Simulation summary

Ta5Fe (P4/mmm) was studied in EAM (force field) (remark: without LO-TO splitting), where its highest phonon wavenumber at q = 0 (without LO–TO splitting) equals 198 cm-1.
Within PBEsol, TaZr4TiN6 (P4mm) is found to have a lowest Γ-point phonon frequency excluding acoustic modes (imaginary reported as negative) of 82.18 cm-1.
Within r2SCAN, PbCdSe2 (P4/nmm) is found to have a volume per atom of 26.5 Å³ per atom.
AlAsO4 (I-4) was studied in HSE06 (remark: doubtful: it includes the strain energy of another functional's geometry), where its formation energy equals -2.12 eV atom⁻¹. Experiment gives AlAsO4 (P3121) a formation enthalpy of -1431.1 kJ/mol (298.15 K).